Calculated properties

PBE0-D3(BJ)//ωB97X-D3(BJ) gives the splitting of a free AlH(OH) molecule into neutral Al(OH) and H fragments (remark: not checked against measurements) a bond dissociation energy at 0 K of 1.51 eV.